Computed values

compound, system, theory, remark, shortest bond length F-Mo (to the surface) [Å], longest bond length F-Mo (to the surface) [Å], height above the adsorbate-free surface's top heavy atom [Å]
"Mo(110), with half a layer of O in threefold hollows (2×1)", "F atom (bonded to 3 Mo of the surface; one of 2 alike) of reacted F2 (split into 2 × F (on Mo)), coverage 0.89 per nm²", r²SCAN+rVV10, other products may be lower, 2.11, 2.32, 0.3